{"formula": "bare copper(111)", "case": "reaction Ru(tmm)(CO)3 → Ru(tmm)(CO)2* + CO* (Ru(tmm)(CO)3 = tricarbonyl(trimethylenemethane)ruthenium) at a full inhibitor layer of pivalic acid (bound by tBuCOOH → C5H9O2* + ½ H2; 3.4 per nm²), less one molecule per cell,, cell footprint 1.48 nm²", "xc": "r²SCAN+rVV10", "remark": "an unconfirmed saddle; the inhibitors move aside, over an unknown barrier", "Bader charge of the reacting Cu atom at the transition state [e]": 0.14, "Bader charge of the reacting Ru atom at the transition state [e]": 0.61, "Bader charge of the reacting C atom at the transition state [e]": 0.76}